Computed values

Formula; Space group; System; Method; Remark; Result
cubic Ba2InReO6; Fm-3m, no. 225; Pb at the In position (PbIn), 1 out of 4; MACE-MPA-0 (machine-learned potential); -; substitutional energy 1.18 eV
orthorhombic Hf2Zn3; Cmcm, no. 63; (0 0 1) surface plane, film thickness 4.2 Å; HSE06; doubtful: it includes the strain energy of another functional's geometry; surface energy γ 1.57 J m-2
monoclinic CsAuClF2; C2/m, no. 12; (1 0 0) surface plane, film thickness 9.4 Å; PET-MAD-S 1.6 (machine-learned potential); -; surface energy γ 0.21 J m-2
triclinic Y9Cu2Pd22Au3; P1, no. 1; intermediate pair; PBEsol; -; density of electronic states g(E) within roughly 0.4 eV on either side of the Fermi level 0.456 states/eV per atom
monoclinic SnGe3; Cm, no. 8; -; PBEsol; -; density of electronic states g(E) within roughly 0.4 eV on either side of the Fermi level 0.087 states/eV per atom
TiNb5Mo6; Immm; (001) surface, 6.8 Å film; HSE06; -; density of electronic states g(E) within roughly 0.2 eV on either side of the Fermi level 0.927 states/eV per atom
trigonal TaNi2P2; P-3m1, no. 164; (10-11) surface plane, film thickness 13.8 Å; r2SCAN; -; "average nearest-neighbor distance 2.226 angstrom; separation of the film's two opposite outermost atomic planes 11.93 angstrom; shortest interatomic distance 2.099 angstrom"
Sr2SnO4; P42/ncm; K substituting for Sr, 1 in 8; SevenNet-l3i5+D3(BJ) (machine-learned potential); -; substitutional energy 3.96 eV